Simulation summary

| compound | symmetry | system | functional | remark | result |
|---|---|---|---|---|---|
| In2ZnTeS3 | P1, No. 1 | - | r2SCAN and r2SCAN+rVV10 | - | max. polar LO freq. 340 cm-1 |
| BiSbTe3 | R3m, No. 160 | - | r2SCAN and r2SCAN+rVV10 | - | εs 105.0 |
| Mo2CrInO8 | P-3m1, No. 164 | - | r2SCAN+U and HSE06 | has imaginary modes | εs 16.8 |
| ThCr2Si2-type Ir2SmSi2 | - | - | DFT (r2SCAN) | - | mean linear thermal expansivity at 1000 K 7.6 10⁻⁶/K; mean linear thermal expansivity at 1300 K 7.6 10⁻⁶/K |
| TlCl2 | I4_1/a, No. 88 | - | r2SCAN+rVV10 and r2SCAN | - | position of the strongest infrared absorption band 267 cm-1; intensity of the strongest infrared line 197 km/mol; IR intensity summed over all modes 424 km/mol; max. polar LO freq. 295 cm-1 |
| Ag2VO6As | P-1, No. 2 | - | DFT (r2SCAN) | - | position of the strongest infrared absorption band 709 cm-1; intensity of the strongest infrared line 1910 km/mol; IR intensity summed over all modes 7310 km/mol; max. polar LO freq. 967 cm-1 |
| C6H8O4Zn | P-1, No. 2 | mobile electrons | HSE06 + spin-orbit coupling | - | maximum PF/τ at 300 K 7.8 ×10¹⁰ W/(m K² s); maximum PF/τ at 600 K 11 ×10¹⁰ W/(m K² s); maximum PF/τ at 900 K 12 ×10¹⁰ W/(m K² s) |
| AlF3 | Pm-3m | - | DFT (r2SCAN) | - | Fröhlich α (electrons) 3.21; electron-polaron binding energy Eb 269 meV; electron polaron effective mass 1.1 m_0; Fröhlich α (holes) 7.87; averaged LO-phonon energy ELO 80 meV |